{"formula": "H-decorated V_N near the interface between Si₃N₄ and the polar GaN surfaces", "case": "6.0 Å into the GaN from interface 2, the N face, (000-1), of GaN against Si3N4", "xc": "HSE06", "remark": "one site in one model; not checked against measurements", "binding energy of H (positive for bound) referenced to the H interstitial 4.9 Å deep in GaN, E_F at the conduction-band minimum of GaN [eV]": 1.75}